Simulation summary

formula & theory & shortest interfacial Si–Co bond, adsorbate Si to surface Co [angstrom] & shortest interfacial H–Co bond, adsorbate H to surface Co [angstrom] & r$_{max}$(F–Si), adsorbate-internal bonds [angstrom] & adsorbate Si–H bond length [angstrom] \\
\hline
SiHF$_{3}$ adsorbed on CoSi(100) exposing both Co and Si atoms & rev-vdW-DF2 & 2.24 & 1.51 & 1.62 & 1.86 \\